Computed values

compound; symmetry; case; method; remark; result
BaHfO6SrTi; F-43m, #216; -; DFT-PBE; doubtful; harmonic mean of the directional hole effective masses 1.145 m₀
GaSbSeTe2; R3m, #160; -; PBE+D3(BJ); -; cell volume per atom 27.0 Å³/atom
Li2O3Te; C2/c, #15; (001) biaxial strain, ε∥ = -3.6%, ε⊥ = 0; PBE+D3(BJ); -; me* 1.15 m₀
AlInN6Sc4; C2/m, #12; +1% strain along [010], no Poisson relaxation; DFT-PBE; -; calculated VBM–CBM gap 0.94 eV